Task: estimate the MACE-MPA-0 (machine-learned potential) result for Al2Co5In [No. 139] (remark: doubtful: the cell and its end members may not have kept one structure).
Answer: formation energy referenced to the Im-3m phases of Co5Al3 and Co5In3 62.16 meV per atom